DFT results

RPBE//r²SCAN+rVV10 gives the removal of one surface atom as SiHCl2(g) on Si(110), with one H on each top Si atom, after adsorbing 1.6 HCl per nm² (1.25 nm² cell) (remark: not checked against measurements; a rebuilt layer, which a real surface needn't reach; an upper bound) an E_removal (easiest site found, any ligands from the surface) of 2.24 eV.

HSE06//r²SCAN+rVV10 predicts that the removal of one surface atom as GeI(g) on Si₀.₅Ge₀.₅(100)-(2×1), one H per dimer atom, with 4.9 H per nm² then replaced by I (in-plane supercell area: 1.23 nm2) (remark: not checked against measurements; an upper bound; one random arrangement of the alloy) has an E_removal (easiest site found, any ligands from the surface) of 4.48 eV.

rev-vdW-DF2//r²SCAN+rVV10 gives the removal of one surface atom as HfBr4(g) on initially bare a-HfO₂ with 7.5 HBr adsorbed per nm² (in-plane supercell area: 1.20 nm2) (remark: not checked against measurements; a rebuilt layer, which a real surface needn't reach; an upper bound; one patch of a glass that a learned potential made) an E_removal (easiest site found, any ligands from the surface) of 1.85 eV.

r²SCAN+rVV10 gives the removal of one surface atom as Al(g) on clean Al(110) (in-plane supercell area: 0.90 nm2) (remark: not checked against measurements; an upper bound) an E_removal (easiest site found, any ligands from the surface) of 3.92 eV.

rev-vdW-DF2//r²SCAN+rVV10 predicts that the removal of one surface atom as Cu(g) on initially bare Cu(111), after adsorbing 1.5 O per nm² (0.66 nm² cell) (remark: not checked against measurements; an upper bound) has an E_removal (easiest site found, any ligands from the surface) of 4.65 eV.

r²SCAN+rVV10 predicts that the removal of one surface atom as AlF3(g) on rearranged F-containing amorphous Al₂O₃ after adsorption of 5.4 HF/nm² (in-plane supercell area: 1.11 nm2) (remark: not checked against measurements; a rebuilt layer, which a real surface needn't reach; an upper bound; one patch of a glass that a learned potential made) has an E_removal (easiest site found, any ligands from the surface) of 3.67 eV.